Simulation summary

* Sr3Pd7In2 (#12), neutral In vacancy defect (Vac_In), 36-atom cell: r2SCAN average outward breathing displacement of the defect's nearest neighbours -0.052 Å, largest displacement magnitude among host-lattice atoms 0.560 Å
* MgZrNb2O8 (C2), neutral Mg-on-Nb antisite (site 1 of 2), 24-atom cell: r2SCAN average outward breathing displacement of the defect's nearest neighbours 0.053 Å, largest displacement magnitude among host-lattice atoms 0.318 Å
* V2WB6 (#191), neutral B vacancy defect (Va_B), 27-atom cell: r2SCAN average outward breathing displacement of the defect's nearest neighbours -0.033 Å, largest displacement magnitude among host-lattice atoms 0.050 Å
* CoSe (P-3m1), neutral Se vacancy, 36-atom cell: r²SCAN+rVV10 (remark: doubtful) average outward breathing displacement of the defect's nearest neighbours -0.059 Å, largest displacement magnitude among host-lattice atoms 0.266 Å
* TaVN (#156), neutral N vacancy defect (Va_N), 27-atom cell: r2SCAN average outward breathing displacement of the defect's nearest neighbours 0.057 Å, largest displacement magnitude among host-lattice atoms 0.127 Å
* Sc4RhPt2Pd (#166), neutral Sc vacancy defect (Vac_Sc) (next to 3 Pd, 4 Pt and 1 Rh), 32-atom cell: r2SCAN average outward breathing displacement of the defect's nearest neighbours 0.103 Å, largest displacement magnitude among host-lattice atoms 0.133 Å
* ordered TaWS3.5Te0.5 (#156), neutral Te antisite on the S site (Te_S) (site 3 of 7), 36-atom cell: r²SCAN+D3(BJ) average outward breathing displacement of the defect's nearest neighbours 0.131 Å, largest displacement magnitude among host-lattice atoms 0.154 Å
* Sb2S2Se (C2/m), neutral Se vacancy, 30-atom cell: rVV10 average outward breathing displacement of the defect's nearest neighbours -0.388 Å, largest displacement magnitude among host-lattice atoms 0.389 Å
* CsTaP2O8 (#12), neutral Cs vacancy defect (Vac_Cs), 48-atom cell: r2SCAN average outward breathing displacement of the defect's nearest neighbours 0.099 Å, largest displacement magnitude among host-lattice atoms 0.307 Å
* ordered GaSe0.375S0.625 (#1), neutral S antisite on the Se site (S_Se) (site 1 of 3), 32-atom cell: r²SCAN+D3(BJ) average outward breathing displacement of the defect's nearest neighbours -0.030 Å, largest displacement magnitude among host-lattice atoms 0.032 Å
* LuH2O2Cl (#11), neutral Lu vacancy defect (Vac_Lu), 24-atom cell: HSE06 average outward breathing displacement of the defect's nearest neighbours 0.303 Å, largest displacement magnitude among host-lattice atoms 1.214 Å
* ordered CdS0.125Se0.125Te0.75 (#8), neutral Cd antisite on the Te site (Cd_Te) (site 6 of 6), 32-atom cell: r2SCAN average outward breathing displacement of the defect's nearest neighbours -0.116 Å, largest displacement magnitude among host-lattice atoms 0.980 Å